* K2TlNbO4 (I-42m): HSE06 calculated direct gap E_g,dir 4.920 eV
* Ni2In3 (P-3m1), +2.4% strain along [0001], no Poisson relaxation: GGA-PBEsol DOS within ~0.2 eV of E_F 0.331 states/eV per atom, stress along the uniaxial loading direction (positive for tension) 4.683 GPa
* KTlZn2As2 (P-3m1): r2SCAN-L m_e* 0.07 mₑ
* IrRu8 (I4/mmm): SevenNet-l3i5 (machine-learned potential) (remark: without LO-TO splitting) highest optical phonon frequency at Γ 221 cm⁻¹
* HfCr2TiN2 (Pm), +2.25% [100]/[010] shear strain: GGA-PBEsol DOS within ~0.2 eV of E_F 0.685 states/eV per atom, spin polarization near the Fermi level -10.62 %, largest local spin magnetic moment μ_spin 0.648 Bohr magnetons, E(ε) − E(0) 2.271 meV per atom, stress in shear 2.885 GPa
* YAl2N3 (Amm2): r²SCAN calculated band gap 1.65 eV
* IrRu5 (Cmmm), pressure: 9 GPa: r²SCAN DOS within ~0.2 eV of E_F 0.928 states/eV per atom
* CaCoAgSi2 (I-4m2): HSE06 (remark: without LO-TO splitting) highest optical phonon frequency at Γ 409 cm⁻¹
* CsKZn2P2 (P-3m1): PET-OMat-S (machine-learned potential) average volume per atom 27.1 Å³/atom
* B2 MnPd: HSE06 (remark: not the ground state) magnetic moment 2.43 μB per atom
* Fe3Pd5 (Cmmm), without spin polarization: vdW-DF-cx DOS within ~0.4 eV of E_F 2.172 states/eV per atom
* C4H10N4O2 (P-1), pressure: 1 GPa: r2SCAN+D3(BJ) (remark: doubtful: the cells may differ in a second way, such as a distortion that only some of them made, so their differences needn't come from the stated change) m_e* 2.28 mₑ
* VCu3 (P63/mmc): GGA-PBEsol (remark: not the ground state) minimum optical phonon frequency ω_min at the Γ point (imaginary modes negative) 97.88 cm⁻¹
* HfZrSnSe6 (P312): r2SCAN+rVV10 second-order elastic constant C33 31.82 GPa, second-order elastic constant C44 8.33 GPa, Hill-averaged Poisson ratio 0.253
* Hf3Br2Cl4 (P3m1), -2.25% biaxial strain in the (0001) plane, other dimensions held: LDA calculated direct gap E_g,dir 1.407 eV
* Ir4HgTl3 (P4/mmm): MACE-MPA-0 (machine-learned potential) (remark: without LO-TO splitting) highest optical phonon frequency at Γ 151 cm⁻¹
* TaPtSe4 (P2/m): LDA DOS within ~0.2 eV of E_F 0.520 states/eV per atom
* Cu4In3Sn3Sb2 (R3m): HSE03 calculated band gap 0.00 eV
* Hf2GaN (R-3m), uniaxial strain ε = -1% along [11-20]: GGA-PBEsol average volume per atom 15.0 Å³/atom
* Ti3STe5 (P3m1), +3% biaxial strain in (0001), no Poisson relaxation: HSE06+D3(BJ) calculated band gap 0.00 eV
* Ga3Al5PAs7 (R3m): r²SCAN theoretical density 4.148 g/cm³, average nearest-neighbour interatomic distance 2.437 angstrom, a-axis length 3.993 angstrom, unit-cell edge length c 78.25 angstrom, average distance from the Ga site to its 4 nearest neighbors 2.445 angstrom
* weberite-type La3NbO7 (Pnma), -2.4% equibiaxial strain in (100): r²SCAN minimum optical phonon frequency ω_min at the Γ point (imaginary modes negative) 47.92 cm⁻¹, mean clamped-ion dielectric constant 4.646, long-wavelength refractive index n_∞ averaged over polarisation directions 2.155
* Hf5RhRu4 (P4/mmm): r2SCAN-L (remark: doubtful: it includes the strain energy of another functional's geometry) formation energy per atom -0.83 eV per atom
* beta-silver gallate: HSE06 calculated band gap 1.88 eV; vs experimental value: band gap 2.18 eV (β, cristobalite structure)